| formula | case | functional | remark | isotropic HFCC (77Se) of the atom with the largest spin population, charge state +3 [MHz] |
|---|---|---|---|---|
| Se-decorated O vacancy near the interface of amorphous SiO2 on amorphous InGaZnO4 | within non-crystalline InGaZnO4, 1.3 Å from interface no. 1 | HSE06 | one site in one model; this method missed its lab check | 515.1 |